Simulation summary

[HSE06 hybrid DFT] TaNb14Sb (P4/mmm), neutral Nb vacancy (site 5 of 5), 32-atom cell: N(E) within ~0.4 eV of E_F = 0.874 states/eV per atom
[HSE06 hybrid DFT] SrPd2Ga3 (P6/mmm): N(E) within ~0.4 eV of E_F = 0.394 states/eV per atom